Computed values

- rhombohedral ZnInGaO₄ (R3m), Be_{Zn}, ordered model, neutral: DFT-HSE06 distance between Be and its nearest O neighbour 1.73 Å, spring constant for stretching between beryllium and the closest oxygen atom 1.2 eV/Å², Be–O distance (2nd to 4th nearest O atoms) 1.75 Å, radial force constant kr between Be and each of the 2nd to 4th closest neighbouring O atoms 0.5 eV/Å², distance between Be and its 5th closest O neighbour 2.75 Å, k_stretch(Be–O) for the 5th nearest O -0.9 eV/Å²